| formula | space group | case | method | result |
|---|---|---|---|---|
| ordered In₀.₅Ga₁.₅O₃ | Cm | under biaxial strain of -0.8% in the (100) plane | GGA-PBEsol | longest distance from Ga to its first shell of neighbours 2.129 Å; strain normal to the (100) plane 0.179 % |
| Ga₂Al₂SnO₈ | C2/m | under biaxial strain of +2% in the (100) plane | r²SCAN | longest distance from Ga to its first shell of neighbours 2.099 Å; strain normal to the (100) plane -2.262 % |
| ordered Ga₀.₆₂₅Al₀.₃₇₅N | Cm | +1% uniaxial strain parallel to [001] | GGA-PBEsol | longest distance from Ga to its first shell of neighbours 1.968 Å; mean transverse strain -0.278 % |
| InGaO₃ | Cm | +2% uniaxial strain parallel to [001] | GGA-PBEsol | longest distance from Ga to its first shell of neighbours 2.095 Å; mean transverse strain -0.880 % |
| Y2Ga2AlInN6 | P1 | +1.6% biaxial strain in the (001) plane | GGA-PBE | longest distance from Ga to its first shell of neighbours 2.072 Å; strain normal to the (001) plane -1.328 % |
| AuGa₃ | Amm2 | under biaxial strain of +3% in the (001) plane | GGA-PBEsol | longest distance from Ga to its first shell of neighbours 3.165 Å; strain normal to the (001) plane -3.295 % |
| ordered Ga₀.₈Al₀.₂P | Cm | under biaxial strain of +1% in the (001) plane | GGA-PBE | longest distance from Ga to its first shell of neighbours 2.402 Å; strain normal to the (001) plane -0.686 % |
| ordered In₀.₄Ga₀.₆As | Imm2 | under biaxial strain of -2.4% in the (001) plane | r²SCAN | longest distance from Ga to its first shell of neighbours 2.462 Å; strain normal to the (001) plane 2.203 % |
| Co₄GaGe₃ | Pmc2₁ | P = 3 GPa | GGA-PBE | longest distance from Ga to its first shell of neighbours 2.945 Å; change in volume -1.980 % |
| InGaAl₂N₄ | Cm | -1.2% uniaxial strain parallel to [010] | GGA-PBEsol | longest distance from Ga to its first shell of neighbours 1.991 Å; mean transverse strain 0.310 % |
| GaAl7P8 | Pm | -2% uniaxial strain along [010] | r²SCAN | longest distance from Ga to its first shell of neighbours 2.373 Å; mean transverse strain 0.473 % |
| ScAlGa₆O₁₂ | P1 | under biaxial strain of +0.75% in the (001) plane | GGA-PBE | longest distance from Ga to its first shell of neighbours 2.303 Å; strain normal to the (001) plane -0.539 % |
| InGa₂P₃ | Imm2 | P = 8 GPa | GGA-PBEsol | longest distance from Ga to its first shell of neighbours 2.304 Å; change in volume -8.137 % |
| InGaPSb | Pm | under biaxial strain of -1.5% in the (001) plane | GGA-PBE | longest distance from Ga to its first shell of neighbours 2.668 Å; strain normal to the (001) plane 1.065 % |
| Ni5Ga3 | Cmmm | +2% uniaxial strain along [100] | GGA-PBE | longest distance from Ga to its first shell of neighbours 2.812 Å; mean transverse strain -0.796 % |
| In₂GaAl₃As₆ | Cm | under biaxial strain of +1% in the (010) plane | GGA-PBE | longest distance from Ga to its first shell of neighbours 2.539 Å; strain normal to the (010) plane -0.564 % |
| Na2CoGaO4 | C2/m | +1.6% uniaxial strain along [010] | GGA-PBEsol | longest distance from Ga to its first shell of neighbours 2.019 Å; mean transverse strain -0.356 % |
| Sc₂InGaN₄ | Pmm2 | under biaxial strain of -0.5% in the (001) plane | GGA-PBE | longest distance from Ga to its first shell of neighbours 2.266 Å; strain normal to the (001) plane 0.278 % |
| ScGaGeSiO₇ | P1 | under biaxial strain of -2% in the (001) plane | r²SCAN | longest distance from Ga to its first shell of neighbours 2.029 Å; strain normal to the (001) plane 1.702 % |
| Ni₃Zn₃GaSb | Amm2 | under biaxial strain of +2.4% in the (001) plane | GGA-PBEsol | longest distance from Ga to its first shell of neighbours 2.816 Å; strain normal to the (001) plane -2.969 % |
| ordered In₀.₈Ga₀.₂Sb | Imm2 | -1.2% uniaxial strain parallel to [001] | r²SCAN | longest distance from Ga to its first shell of neighbours 2.716 Å; mean transverse strain 0.417 % |
| ordered HfGa₀.₅Al₀.₅ | Cmmm | under biaxial strain of +2% in the (010) plane | GGA-PBE | longest distance from Ga to its first shell of neighbours 3.074 Å; strain normal to the (010) plane -2.067 % |
| GaAlO₃ | Cm | under biaxial strain of -1.6% in the (001) plane | GGA-PBE | longest distance from Ga to its first shell of neighbours 2.089 Å; strain normal to the (001) plane 0.934 % |
| Ga2O3 | Pbcn | +1.2% biaxial strain in the (001) plane | GGA-PBEsol | longest distance from Ga to its first shell of neighbours 2.165 Å; strain normal to the (001) plane -0.917 % |
| La₂FeNiGa₄ | Amm2 | - | GGA-PBE | longest distance from Ga to its first shell of neighbours 2.593 Å |
| InGaAlSb₃ | Imm2 | - | GGA-PBEsol | longest distance from Ga to its first shell of neighbours 2.675 Å |
| Ga2Al2SbPAs2 | Aem2 | - | r²SCAN | longest distance from Ga to its first shell of neighbours 2.605 Å |
| In₂GaAlN₄ | Pm | -1% uniaxial strain parallel to [001] | GGA-PBEsol | longest distance from Ga to its first shell of neighbours 2.031 Å; mean transverse strain 0.277 % |
| InGa₂AlSb₄ | Pmm2 | - | r²SCAN | longest distance from Ga to its first shell of neighbours 2.677 Å |
| Ga₄Al₂SbPAs₄ | C2 | under biaxial strain of -1% in the (001) plane | GGA-PBEsol | longest distance from Ga to its first shell of neighbours 2.577 Å; strain normal to the (001) plane 0.932 % |
| ordered In₀.₇₅Ga₀.₂₅P | Amm2 | - | GGA-PBEsol | longest distance from Ga to its first shell of neighbours 2.434 Å |
| InGaPAs | I2₁2₁2₁ | - | GGA-PBEsol | longest distance from Ga to its first shell of neighbours 2.475 Å |